DFT results

Crystal  Functional  Remark  log10 k_f(200 °C) in s⁻¹  log10 k_f(300 °C) in s⁻¹  log10 k_f(400 °C) in s⁻¹  log10 of the reverse rate constant in s⁻¹ at 300 °C, per site at unit coverages  log10 of the reactive sticking coefficient at 300 °C
H loss from C2H2* to give CHC* and H* on the Si-terminated (210) facet of HfSi (axis convention b < c < a)  harmonic transition-state theory on optB88-vdW//rev-vdW-DF2  the same calculation in rev-vdW-DF2 missed its lab check on barriers; the barrier may be too low, as DFT didn't follow the whole path  2.5  4.5  5.9  7.9  0.0